1. polar dissociation of an isolated ReO<sub>3</sub>(NH<sub>2</sub>) molecule to ReO<sub>3</sub>⁻ and NH<sub>2</sub>⁺ by electron impact: CCSD(T)//ωB97X-D3(BJ) (remark: not checked against measurements; some of this molecule's thresholds have a large triples correction) thermodynamic threshold (T = 0 K) 11.57 eV
2. the aqueous cleavage of the Zr-O bond of Zr(OH)3-OZr(OH)3 (a cluster model of ZrO2) by NH3, 3 further explicit waters, etchant at 1 mol/L, a path on which the metal first binds the new group: PBE0-D3(BJ)/SMD//B3LYP-D4 (remark: this method missed its lab check; the metal has fewer neighbors than in many solids, so may react far more easily than its film; the metal may hold too few waters; ωB97M-V's barriers on metals are below measured ones; forms with a further bridge, which can be much lower, were left out) largest free energy barrier at 25 °C measured from the reactants or any preceding minimum 57.5 kJ/mol, lg(k/s⁻¹) per bond from Eyring theory at 25 °C and c(etchant) = 1 mol/L 2.7